trigonal MoRbSeO6 (P312, #149), uniaxial [11-20] strain of +3% | PET-OMat-S (machine-learned potential) | volume: 16.5 Å³/atom